Calculated properties

With LDA, we obtain for perovskite-type LaLuO$_3$ (epitaxial (111) film, +2% in-plane biaxial strain, P21/c symmetry) (remark: not checked against measurements) an elastic strain energy relative to the stress-free state of 32.7 meV per formula unit and a mean of the two in-plane principal stresses (tension taken as positive) of 4.0 GPa.

With r²SCAN+rVV10, we obtain for perovskite-type GdScO$_3$ (coherent (110) layer, biaxial misfit strain u$_m$ = -2%, Pnma phase) (remark: not checked against measurements) an elastic strain energy relative to the stress-free state of 15.9 meV per formula unit and a mean of the two in-plane principal stresses (tension taken as positive) of -2.1 GPa.